{"formula": "RuBiO4", "sg": "C2/c", "case": "(11-1) surface plane, outermost layer O, subsurface a half layer of Bi and O", "xc": "r2SCAN", "out-of-plane displacement of outer oxygen atoms (positive away from the slab centre) [Å]": -0.07}
{"formula": "ZnGeAsP", "sg": "Cc", "case": "As on P's site, in the growth that favours it most", "xc": "r2SCAN with HSE06 band edges", "charge-state 0 formation energy (E_F at the VB maximum) [eV]": 0.04}